DFT results

[ωB97M-V//ωB97X-D3(BJ)] the gas-phase dissociative electron attachment e⁻ + CuEt → Cu⁻ + C2H5 (remark: not checked against measurements): thermochemical threshold E_th(0 K) = 1.10 eV
[B2GP-PLYP-D3(BJ)//ωB97X-D3(BJ)] the gas-phase dissociative electron attachment e⁻ + GaH(OH)2 → GaH(OH) + OH⁻ (remark: not checked against measurements): thermochemical threshold E_th(0 K) = 2.75 eV